Ag9 Cu1 (C2/m), (110) surface plane, film thickness 11.2 Å by r2SCAN → mean distance to the nearest neighbour 2.762 Å, distance between the film's outermost nuclei 10.67 Å, shortest distance between two atoms 2.656 Å
Ag1 Al1 Ga2 La1 (I-4m2), (100) surface plane, film thickness 8.5 Å by r2SCAN → mean distance to the nearest neighbour 2.687 Å, distance between the film's outermost nuclei 6.673 Å, shortest distance between two atoms 2.497 Å
Fe4 Ni1 Pt4 (I4/mmm), (100) surface plane, film thickness 16.1 Å by PBEsol → mean distance to the nearest neighbour 2.574 Å, distance between the film's outermost nuclei 14.69 Å, shortest distance between two atoms 2.426 Å
Pd4CuSn (C2/m), (010) surface, 8.6 Å film by r2SCAN → mean distance to the nearest neighbour 2.684 Å, distance between the film's outermost nuclei 7.074 Å, shortest distance between two atoms 2.673 Å
Mg1 Te3 Zn2 (I-4m2), (100) surface plane, film thickness 4.4 Å by HSE06 → mean distance to the nearest neighbour 2.606 Å, distance between the film's outermost nuclei 2.981 Å, shortest distance between two atoms 2.571 Å
BaGaSbF (P4/nmm), (101) surface, 8.3 Å film by r2SCAN → mean distance to the nearest neighbour 2.642 Å, distance between the film's outermost nuclei 7.599 Å, shortest distance between two atoms 2.544 Å
Cr1 Rh2, (001) surface slab, ~11 Å thick, outermost Cr replaced by Mo by PBEsol → mean distance to the nearest neighbour 2.570 Å, height between the outermost atoms 9.379 Å, distance from a replaced site to the nearest atom of the rest of the film 2.608 Å
Ag1 Co1 Ti4 (P4/mmm), (110) surface plane, film thickness 8.3 Å by r2SCAN → mean distance to the nearest neighbour 2.635 Å, distance between the film's outermost nuclei 6.301 Å, shortest distance between two atoms 2.452 Å